## orthorhombic Ir₅Ca₂B₄ (Fmmm), Ni_Ir (site 3 of 3), 1 in 15
HSE06 results
energy of substitution: 0.84 eV

## Ru₆V₅Mg, (001) slab, about 13 Å thick ({110} on the underlying cubic axes), with Fe for the outermost Ru
AM05 results
remark: doubtful
electron work function: 4.26 eV

## La4SbP2Se (P2/m), neutral O interstitial, 32-atom cell
r2SCAN results
maximum displacement of a host atom from its unrelaxed position: 0.319 Å

## CaMgAu2, (10-10) film, about 9 Å thick (on the ordered crystal's own axes), with Zn for the outermost Au
HSE06 results
computed band gap: 0.00 eV

## tetragonal Y₂La₉Ca (P4/mmm), Caᵢ×, 24-atom cell
r2SCAN+SOC results
D(E) averaged from about 0.4 eV below to about 0.4 eV above E_F: 1.199 states/eV per atom

## NbRh (P4/mmm), Ti substituting for Nb, 1 in 16
r2SCAN results
unit-cell parameter a: 2.858 Å
cell length c: 3.816 Å
average nearest-neighbor distance at the 12-coordinate dopant site: 2.796 Å
change in cell volume per atom: -0.275 %

## rhombohedral ordered In₀.₅Al₀.₅Te (R3m), (112̄0) face, 4.1 Å film
r2SCAN results
ionization potential (IP): 5.52 eV

## tetragonal Mo₅Ta₄Ti (P4/mmm), (1 1 0) face, 6.8 Å film
PBEsol results
computed band gap: 0.00 eV

## trigonal Pd₂IrTe₆ (P3̄1m)
PBEsol results
remark: without LO-TO splitting
maximum zone-center phonon frequency (no LO-TO splitting): 188 cm-1

## triclinic Al₁₁FeLa (P1̄), V_Al× (next to 8 Al and 2 Fe), 26-atom cell
r2SCAN+SOC results
D(E) averaged from about 0.4 eV below to about 0.4 eV above E_F: 0.438 states/eV per atom

## MnFe3PtPd, (110) film, about 8 Å thick (on the ordered crystal's own axes), with Ni for the outermost Mn
HSE12 results
net magnetic moment μ: 2.15 μB per atom

## rhombohedral Sn₂Te₃ (R3̄m)
LDA results
enthalpy of formation: -0.19 eV/atom

## tetragonal ordered Cd₀.₈Zn₀.₂Se (I4̄)
PET-OMat-S (machine-learned potential) results
mean atomic volume: 28.5 Å³ per atom

## trigonal AlZnPd₄Zr₂ (P3̄m1), Co_Pd (next to 4 Pd, 3 Zn and 4 Zr), 1 in 16
r2SCAN+rVV10 results
D(E) averaged from about 0.4 eV below to about 0.4 eV above E_F: 0.543 states/eV per atom

## triclinic CoAuF₆ (P1̄)
rVV10 results
mean atomic volume: 13.7 Å³ per atom

## monoclinic CaGe₂O₅
GW (G0W0@r2SCAN) results
computed max. energy gap near E_F: 5.246 eV
computed energy gap between occupied and unoccupied states: 5.246 eV

## monoclinic V₂OH₄ (C2/m)
PET-OMat-S (machine-learned potential) results
isotropic shear modulus μ (Hill approximation): 37.86 GPa
Hill-averaged Young's modulus: 96.97 GPa
ω_max(Γ) of the simulation cell: 1264 cm-1
polycrystalline Poisson's ratio ν (Hill average): 0.281
polycrystalline longitudinal elastic wave velocity v_l: 6.003 km/s
polycrystalline transverse sound velocity: 3.314 km/s

## orthorhombic Al₂Ga₅InN₈ (C222), P_N (next to 1 Al, 2 Ga and 1 In), 1 in 16
LDA results
remark: doubtful: it includes the strain energy of another functional's geometry
energy of substitution: 3.25 eV

## Ti2TaRh3 (P4/mmm), (110) surface, 8.2 Å film
r2SCAN results
electron work function: 4.26 eV

## hexagonal Ta₅BGe₃ (P6₃/mcm)
HSE06 results
D(E) averaged from about 0.4 eV below to about 0.4 eV above E_F: 0.347 states/eV per atom

## monoclinic Si₂CN₄ (Pc), Te_N (3-fold site), 1 in 16
mBJ results
total spin moment per cell: 1 μB
largest local magnetic moment (spin contribution): 0.278 μB

## trigonal ordered Bi₂Se₀.₅S₀.₅ (P3̄m1), Te_Se, 1 in 6
BLYP results
remark: doubtful: it includes the strain energy of another functional's geometry
energy of substitution: 0.31 eV

## tetragonal Au₄Pd₂Ba (I4/mmm), V_Ba×, 28-atom cell
PBEsol+DMFT results
highest long-lived on-site d-electron moment in the paramagnetic (PM) phase: 0.022 μB
largest instantaneous d-electron local moment: 0.618 μB

## monoclinic BaTeSe₂ (C2/c), (0 0 1) face, 3.6 Å film
rVV10 results
remark: doubtful: it includes the strain energy of another functional's geometry
E_surf: 0.36 J/m²

## rhombohedral YCaSeS (R3m), Ca_Y×, 28-atom cell, from the pure elements
HSE06 results
remark: doubtful: it includes the strain energy of another functional's geometry
ΔE_f: -0.31 eV

## cubic TbB₁₂ (Fm3̄m)
r2SCAN results
remark: doubtful: differences from other cells or methods may come from unequal k-meshes, smearings or other settings
spin polarisation in the vicinity of the Fermi level: -74.64 %

## ThCr2Si2-type Co₂NdP₂
BEEF-vdW results
net magnetic moment μ: 0.94 μB per atom

## Nb8Mo, (110) film, about 14 Å thick, with Ti for the outermost Nb
HSE06 results
net magnetic moment μ: 0.62 μB per atom

## LaAg2Si2 (I4/mmm), (100) surface, 4.3 Å film
r2SCAN results
E_surf: 1.31 J/m²

## Ge3Si (Pmm2), (010) surface, 19.5 Å film, hydrogen-capped
HSE12s results
computed band gap: 0.89 eV

## RhPtNiGa (F-43m), (110) surface, 8.4 Å film
N12 results
net magnetic moment μ: 0.24 μB per atom

## Hf5Ge3 (P63/mcm), Mo substituting for Ge, 1 in 12
r2SCAN+SOC results
D(E) averaged from about 0.4 eV below to about 0.4 eV above E_F: 0.547 states/eV per atom